Computed values

Q: What does HSE06 hybrid DFT give for the ordered Sn0.4Ge0.2Si0.4 (1 0 0) surface in C2/m, monoclinic (d_slab = 10.4 Å, hydrogen termination)?
A: The theoretical VBM–CBM gap is 0.6 eV.

Task: estimate the DFT (PBEsol) result for the Co1 H6 Rb3 (1 1 0) surface in Fm-3m, cubic (6.0-Å-thick slab).
Answer: theoretical VBM–CBM gap 0.8 eV

Task: estimate the PBE0 result for Al1 Bi2 Ga1 O16 V4 in P1, triclinic.
Answer: theoretical VBM–CBM gap 3.8 eV

Task: estimate the DFT (PBEsol) result for Au1 Cu1 O4 Rb10 Te2 in I4/mmm, tetragonal.
Answer: theoretical VBM–CBM gap 1.0 eV

Task: estimate the TM result for a free-standing 2D crystal of cobalt diselenide in P-3m1, trigonal (number of layers: 2).
Answer: theoretical VBM–CBM gap 0.0 eV
In experiments on bulk CoSe2 (pyrite, Pa-3), the band gap is 0 eV (a metal, no gap).

Task: estimate the DFT (PBEsol) result for the (100) surface of CoPt in P4/nmm (10.7 Å film).
Answer: theoretical VBM–CBM gap 0.0 eV
Experimentally, bulk CoPt (P4/mmm) has a band gap of 0 eV (metallic, no gap).

Task: estimate the HSE06 hybrid DFT result for the (10-10) surface of Sc3Rh2PdGa3 in P-62m (18.6 Å film).
Answer: theoretical VBM–CBM gap 0.0 eV

Task: estimate the HSE06 hybrid DFT result for La2 Mn4 Sn4 Y1 in Immm, orthorhombic (remark: not the ground state).
Answer: theoretical VBM–CBM gap 0.0 eV

Task: estimate the HSE06 hybrid DFT result for the Ca3 Cu1 N2 O1 (1 1 0) surface in P4/mmm, tetragonal (9.8-Å-thick slab).
Answer: theoretical VBM–CBM gap 0.0 eV

Task: estimate the DFT (PBEsol) result for the Mg1 Pb1 Se3 Sn1 (11-20) surface in P3m1, trigonal (6.2-Å-thick slab).
Answer: theoretical VBM–CBM gap 0.3 eV

Task: estimate the HISS+SOC result for the Al4 Ge2 La2 Ni1 (1 0 0) surface in I4/mmm, tetragonal (6.3-Å-thick slab).
Answer: theoretical VBM–CBM gap 0.0 eV

Q: What does DFT-LDA give for the Ca1 Mg1 Y1 Zn1 (1 1 0) surface in F-43m, cubic (5.2-Å-thick slab)?
A: The theoretical VBM–CBM gap is 0.0 eV.